When BiTaO4 (bismuth tantalate) [P2/c] is calculated with DD-r²SCANH+SOC, the calculated energy gap is 3.79 eV. In the lab, BiTaO4 (phase not stated) shows a band gap of 2.7 eV.
We ran LAK on Ag7Cu [Fm-3m] (lattice fixed to that of Pt7Cu) and found that its calculated energy gap is 0.00 eV.
When BaMg2O3 [Immm] is calculated with rMS-RPBEl, the calculated energy gap is 3.54 eV.
When CdMg4STe4 [Imm2] is calculated with r²SCAN, the calculated energy gap is 2.17 eV.
When Rb2PdH2 [I4/mmm] (lattice fixed to that of Cs2PdH2) is calculated with r²SCAN, the calculated energy gap is 1.31 eV.
When Ta2Fe3Mn [R-3m] is calculated with HSEsol, the calculated energy gap is 0.00 eV.
When Pt5Au [P4/mmm] (under 5 GPa pressure) is calculated with PBEsol, the calculated energy gap is 0.00 eV.
We ran LDA (VWN) on Fe3InSn2 [P6/mmm] (remark: not the ground state) and found that its calculated energy gap is 0.00 eV.
When Zr3Ag2AuAl3 [P-62m] (on the lattice of Zr3Rh2AuAl3) is calculated with rMS-RPBEl, the calculated energy gap is 0.00 eV.
We ran HSE06 on YTiWIr2 [I-4m2] and found that its calculated energy gap is 0.00 eV.
We ran rSCAN on ZrW2N3 [Cm] and found that its calculated energy gap is 0.00 eV.
We ran HISS on HfS (hafnium monosulfide) [I41md] and found that its calculated energy gap is 0.42 eV.
When WMo [P21/m] is calculated with HSE06, the calculated energy gap is 0.00 eV.
When Na2TlTaSe4 [I-42m] is calculated with r²SCAN, the calculated energy gap is 2.07 eV.
We ran r²SCAN on Ta4SnC2P [P-6m2] and found that its calculated energy gap is 0.00 eV.
When NaSr2AcSe4 [P2/m] is calculated with PBEsol, the calculated energy gap is 1.51 eV.